Computed values

Calculations on C14H28CoN2O12 in P-1 with r2SCAN+U+rVV10 yield an elastic stiffness C45 of 7.6 GPa, an elastic stiffness C46 of -6.1 GPa and an elastic stiffness C56 of -3.0 GPa.
Calculations on BiMg$_{2}$MnO$_{6}$ in R3 with r2SCAN+U yield an elastic stiffness C11 of 276 GPa, an elastic stiffness C12 of 109 GPa, an elastic stiffness C13 of 96.2 GPa, an elastic stiffness C33 of 229 GPa, an elastic stiffness C44 of 82.6 GPa and an elastic stiffness C14 of 3.0 GPa.